Computed values

cubic SrCaPtZn (F-43m) by LAK => volume 25.5 Å³ per atom